- orthorhombic Ta$_3$Co$_4$B$_7$ (tantalum cobalt boride) (Cmcm, orthorhombic): r²SCAN plasma frequency 2.27 eV, rms Fermi velocity 2.31 ×10⁵ m/s, resistivity times mean free path 24.0 ×10⁻¹⁶ Ω m², lowest plasma frequency 2.01 eV, highest plasma frequency 2.71 eV, resistivity times mean free path along best axis 17.7 ×10⁻¹⁶ Ω m²
- Bi2Pd3RhO8 (P-1): r²SCAN plasma frequency 2.10 eV, rms Fermi velocity 2.85 ×10⁵ m/s, resistivity times mean free path 37.2 ×10⁻¹⁶ Ω m², lowest plasma frequency 0.77 eV, highest plasma frequency 3.38 eV, resistivity times mean free path along best axis 16.7 ×10⁻¹⁶ Ω m²
- rhombohedral intermetallic CaMg$_3$Cu$_8$ (R3m, rhombohedral): r²SCAN plasma frequency 5.28 eV, rms Fermi velocity 6.19 ×10⁵ m/s, resistivity times mean free path 12.2 ×10⁻¹⁶ Ω m², lowest plasma frequency 4.87 eV, highest plasma frequency 6.02 eV, resistivity times mean free path along best axis 10.1 ×10⁻¹⁶ Ω m²
- orthorhombic intermetallic NiPt$_2$Cu$_5$ (Pbam, orthorhombic): r²SCAN plasma frequency 5.32 eV, rms Fermi velocity 5.35 ×10⁵ m/s, resistivity times mean free path 11.0 ×10⁻¹⁶ Ω m², lowest plasma frequency 5.03 eV, highest plasma frequency 5.46 eV, resistivity times mean free path along best axis 10.2 ×10⁻¹⁶ Ω m²
- hexagonal ZrNb$_2$AlB$_8$ (zirconium niobium aluminum boride) (P6/mmm, hexagonal): r²SCAN plasma frequency 5.11 eV, rms Fermi velocity 6.65 ×10⁵ m/s, resistivity times mean free path 13.3 ×10⁻¹⁶ Ω m², lowest plasma frequency 4.41 eV, highest plasma frequency 5.42 eV, resistivity times mean free path along best axis 11.9 ×10⁻¹⁶ Ω m²
- cubic intermetallic MgRuPdSn (F$\bar{4}$3m, cubic): r²SCAN plasma frequency 4.74 eV, rms Fermi velocity 5.89 ×10⁵ m/s, resistivity times mean free path 14.6 ×10⁻¹⁶ Ω m²
- rhombohedral Ga$_2$Ti$_5$N$_3$ (gallium titanium nitride) (R$\bar{3}$m, rhombohedral): r²SCAN plasma frequency 2.86 eV, rms Fermi velocity 2.62 ×10⁵ m/s, resistivity times mean free path 17.2 ×10⁻¹⁶ Ω m², lowest plasma frequency 2.56 eV, highest plasma frequency 2.99 eV, resistivity times mean free path along best axis 15.2 ×10⁻¹⁶ Ω m²
- monoclinic Gd$_2$Re$_3$B$_6$ (gadolinium rhenium boride) (C2/c, monoclinic): r²SCAN plasma frequency 2.22 eV, rms Fermi velocity 2.51 ×10⁵ m/s, resistivity times mean free path 27.3 ×10⁻¹⁶ Ω m², lowest plasma frequency 1.90 eV, highest plasma frequency 2.66 eV, resistivity times mean free path along best axis 20.3 ×10⁻¹⁶ Ω m²
- Y4RuRh (C2/c): r²SCAN plasma frequency 2.07 eV, rms Fermi velocity 2.72 ×10⁵ m/s, resistivity times mean free path 34.1 ×10⁻¹⁶ Ω m², lowest plasma frequency 1.54 eV, highest plasma frequency 2.38 eV, resistivity times mean free path along best axis 25.9 ×10⁻¹⁶ Ω m²
- monoclinic CaZn$_2$Ge$_2$ (calcium zinc germanide) (C2/m, monoclinic): r²SCAN plasma frequency 1.80 eV, rms Fermi velocity 4.69 ×10⁵ m/s, resistivity times mean free path 77.7 ×10⁻¹⁶ Ω m², lowest plasma frequency 1.63 eV, highest plasma frequency 1.98 eV, resistivity times mean free path along best axis 68.5 ×10⁻¹⁶ Ω m²
- hexagonal MgCrB$_4$ (magnesium chromium boride) (P6/mmm, hexagonal): r²SCAN plasma frequency 3.35 eV, rms Fermi velocity 3.73 ×10⁵ m/s, resistivity times mean free path 16.9 ×10⁻¹⁶ Ω m², lowest plasma frequency 1.19 eV, highest plasma frequency 4.02 eV, resistivity times mean free path along best axis 11.8 ×10⁻¹⁶ Ω m²
- MgPdAuGa (F-43m): r²SCAN plasma frequency 8.08 eV, rms Fermi velocity 11.7 ×10⁵ m/s, resistivity times mean free path 8.85 ×10⁻¹⁶ Ω m²
- tetragonal intermetallic CaY$_2$Sc (P4/mmm, tetragonal): r²SCAN plasma frequency 1.97 eV, rms Fermi velocity 3.35 ×10⁵ m/s, resistivity times mean free path 43.8 ×10⁻¹⁶ Ω m², lowest plasma frequency 1.50 eV, highest plasma frequency 2.17 eV, resistivity times mean free path along best axis 37.2 ×10⁻¹⁶ Ω m²
- hexagonal intermetallic YbHgSn (P6$_3$mc, hexagonal): r²SCAN plasma frequency 2.22 eV, rms Fermi velocity 4.55 ×10⁵ m/s, resistivity times mean free path 48.4 ×10⁻¹⁶ Ω m², lowest plasma frequency 1.49 eV, highest plasma frequency 2.50 eV, resistivity times mean free path along best axis 39.0 ×10⁻¹⁶ Ω m²
- orthorhombic Nb$_{12}$Ga$_3$Si (niobium gallium silicide) (Pmmm, orthorhombic): r²SCAN plasma frequency 3.53 eV, rms Fermi velocity 2.39 ×10⁵ m/s, resistivity times mean free path 10.5 ×10⁻¹⁶ Ω m², lowest plasma frequency 3.48 eV, highest plasma frequency 3.62 eV, resistivity times mean free path along best axis 10.1 ×10⁻¹⁶ Ω m²
- hexagonal Ba$_4$Zn$_3$Ge$_5$ (barium zinc germanide) (P$\bar{6}$m2, hexagonal): r²SCAN plasma frequency 2.97 eV, rms Fermi velocity 6.21 ×10⁵ m/s, resistivity times mean free path 36.9 ×10⁻¹⁶ Ω m², lowest plasma frequency 0.21 eV, highest plasma frequency 3.63 eV, resistivity times mean free path along best axis 24.7 ×10⁻¹⁶ Ω m²